{"compound": "Li4UO5", "space_group": "I4/m", "system": "S on O's site, site 8h at 0.09 0.71 0", "method": "r2SCAN with HSE06 band edges", "transition level ε(3+/2+) measured from the VBM [eV]": 0.34, "transition level ε(3+/2+) measured down from the CBM [eV]": 3.69, "transition level ε(2+/1+) measured from the VBM [eV]": 0.71, "transition level ε(2+/1+) measured down from the CBM [eV]": 3.32, "transition level ε(1+/0) measured from the VBM [eV]": 1.00, "transition level ε(1+/0) measured down from the CBM [eV]": 3.04}
{"compound": "Sc6Ga2CO(101)", "space_group": "#123", "system": "outermost layer ScGa, subsurface Sc2C", "method": "r²SCAN", "WF [eV]": 3.6}
{"compound": "Sm2Ti2O5S2", "space_group": "#139", "system": "Tm_Sm, at the allowed chemical potentials that minimize its formation energy", "method": "r2SCAN with HSE06 band edges", "formation energy in the +1 charge state with the Fermi level at the valence band maximum [eV]": -0.05, "formation energy in the 0 charge state with the Fermi level at the valence band maximum [eV]": 0.05}
{"compound": "La2CrO6(001)", "space_group": "#15", "system": "outermost layer LaO, subsurface O, from the bulk band edges", "method": "HSE06", "E_vac − E_CBM [eV]": 2.8}